Simulation summary

YCuW2O8 in P2/c by DFT (r2SCAN) → electron band mass 3.30 m0
orthorhombic B$_{4}$DyW in Pbam by DFT (r2SCAN) → electron band mass 0.50 m0
trigonal F$_{6}$GeZn$_{2}$ in P-31m by DFT (r2SCAN) → electron band mass 0.67 m0
orthorhombic FFr$_{3}$H$_{2}$ in Immm by r2SCAN+rVV10 → electron band mass 0.66 m0